MgZn₃O₄ (P3m1) by PBE -> volumetric mass density 4.802 g/cm^3, mean nearest-neighbour distance 1.997 Å, unit-cell parameter a 3.288 Å, c 10.50 Å, mean distance between the zinc site and the 4 closest atoms 2.003 Å
Ga₂AsBi (P-4m2), -2.25% (110) biaxial strain by PBE -> unit-cell parameter a 4.300 Å, c 6.003 Å, volumetric mass density 6.340 g/cm^3, mean nearest-neighbour distance 2.582 Å, minimum first-shell distance around Bi 2.709 Å, longest Bi bond length in the first coordination shell 2.709 Å
ReSTe (P-6m2), at 8 GPa by PBE+D3(BJ) -> unit-cell parameter a 3.205 Å, c 12.13 Å, volumetric mass density 10.64 g/cm^3, mean nearest-neighbour distance 2.535 Å, minimum first-shell distance around Re 2.384 Å, longest Re bond length in the first coordination shell 2.685 Å
Pr5Co2In4 (Pbam) by PBE -> unit-cell parameter a 8.255 Å, b-axis length 18.51 Å, c 3.748 Å
CdHgTe₂ (P4/mmm) by PBEsol -> Debye temperature Θ_D from the average sound velocity 178.3 K
2H-tungsten diselenide (P6₃/mmc), -1.5% (0001) biaxial strain by PBE+D3(BJ) -> computed E_g 0.9 eV; vs observed: WSe2 (P63/mmc): band gap = 1.2 eV (n-type)
ZrTaW₂Mo₄ (R-3m) by PBEsol -> ΔE_f -0.1 eV per atom
Cu₂AlGaO₄ (Imm2), -0.5% (001) biaxial strain by PET-OMat-S (machine-learned potential) -> energy relative to the unstrained structure 0.644 meV/atom, mean in-plane normal stress in the tension-positive convention -1.984 GPa
Si2N2O (Cmc21), +3% biaxial strain in the (001) plane, other dimensions held by LDA -> computed E_g 4.5 eV
GaBP₂ (P-4m2) by PBE -> minimum optical phonon frequency ω_min at the Γ point (imaginary modes negative) 167.6 cm-1
Sr₂MnB₆O₁₂ (R-3) by PBE+U -> V/N 12 Å^3/atom
NbAl (P4/mmm) by PBE -> electronic density of states near the Fermi level (within about 0.2 eV) 0.552 states/eV per atom, mean magnitude of the group velocity on the Fermi surface 5.137 10⁵ m/s, second-order elastic constant C11 301.7 GPa, second-order elastic constant C12 39.76 GPa, second-order elastic constant C13 105.0 GPa, second-order elastic constant C33 209.5 GPa
GaAl₇ (Cmmm), -1% [010] uniaxial strain by PBEsol (remark: doubtful: the k-mesh, or the interpolation on it, may be too coarse) -> energy relative to the unstrained structure 0.312 meV/atom, axial stress under uniaxial loading (tensile positive) -0.864 GPa
MgZnCl₄ (C2/m), +2.4% (100) biaxial strain by PBE+D3(BJ) -> unit-cell parameter a 11.70 Å, b-axis length 3.670 Å, c 6.348 Å, volumetric mass density 2.869 g/cm^3, mean nearest-neighbour distance 2.500 Å, minimum first-shell distance around Mg 2.517 Å
β-InGaO₃, -0.8% (001) biaxial strain by PET-OMat-S (machine-learned potential) -> energy relative to the unstrained structure 1.391 meV/atom, mean in-plane normal stress in the tension-positive convention -2.217 GPa
indium monotelluride (InTe), ultrathin sheet by GLLB-SC -> direction-averaged hole mass m_h (harmonic mean) 2.445 m_e
zirconium mononitride (ZrN) (P6₃/mmc) by LDA (VWN) -> electronic density of states near the Fermi level (within about 0.2 eV) 0.350 states/eV per atom, mean magnitude of the group velocity on the Fermi surface 5.609 10⁵ m/s
MoWS6 (P4mm) by PBEsol -> V/N 29 Å^3/atom
Cd2SeTe (P3m1) by PBE -> ΔE_f -0.5 eV per atom
Al₂NP (P3m1), 15 GPa by PBE+D3 (remark: without LO-TO splitting) -> top zone-centre optical mode 716 cm-1
Mg₂PCl (P-6m2) by PBE -> conduction-band effective mass 0.30 m_e
TiWCo₄ (F-43m) by PBEsol -> electronic density of states near the Fermi level (within about 0.2 eV) 1.590 states/eV per atom, spin polarization near the Fermi level -10.17 %, largest on-site spin moment 0.313 μ_B
Sn₃GeO₄ (Cm), 3 GPa by B3LYP -> computed lowest direct bandgap 2.822 eV
Cd₂SSe (Pmc2₁), Pmc21 site ordering, fraction of unlike pairs = 25% by PBE -> volumetric mass density 5.010 g/cm^3, mean nearest-neighbour distance 2.608 Å, unit-cell parameter a 4.287 Å, b-axis length 14.88 Å, c 6.982 Å